{"formula": "monoclinic BPO₄", "sg": "C2", "xc": "MACE-MPA-0 (machine-learned potential)", "energy relative to the P3121 order [meV/atom]": 209.5}
{"formula": "triclinic GaTaO₄ (gallium tantalum oxide)", "sg": "P1", "xc": "TPSS", "remark": "doubtful: it includes the strain energy of another functional's geometry", "energy relative to the P3121 order [meV/atom]": 0.448}